Computed values

## KLaTi2O6 (space group P4/mmm, no. 123), +1% biaxial strain in the (001) plane
LDA results
remark: doubtful
hole effective mass (harmonic mean over directions): 1.165 m_e

## Ba2TiSnO6 (space group P4/mmm, no. 123), +0.5% biaxial strain in the (001) plane
LDA results
remark: doubtful
hole effective mass (harmonic mean over directions): 1.148 m_e

## demicheleite-(I) (bismuth sulfoiodide)
AM05 results
hole effective mass (harmonic mean over directions): 0.947 m_e

## TaVO5 (space group P21/m, no. 11), +0.5% uniaxial strain along [100]
GGA-PBEsol results
hole effective mass (harmonic mean over directions): 2.467 m_e
strain energy per atom: 0.152 meV per atom
applied uniaxial stress (σ > 0 for tension): 0.965 GPa

## GaAl2Sb3 (space group Imm2, no. 44), -1% uniaxial strain along [010]
GGA-PBE results
hole effective mass (harmonic mean over directions): 0.109 m_e
strain energy per atom: 0.726 meV per atom
applied uniaxial stress (σ > 0 for tension): -0.765 GPa

## Mg2HgO3 (space group P-3m1, no. 164)
LDA (VWN) results
remark: doubtful
hole effective mass (harmonic mean over directions): 1.036 m_e

## Ba2AlTaO6 (barium aluminum tantalate) (space group P4/mmm, no. 123)
GGA-PBE results
remark: doubtful
hole effective mass (harmonic mean over directions): 1.354 m_e

## Y4Sb2Se3 (space group P-43m, no. 215)
r²SCAN results
remark: doubtful: the gap is so narrow that the bands may be inverted
hole effective mass (harmonic mean over directions): 0.150 m_e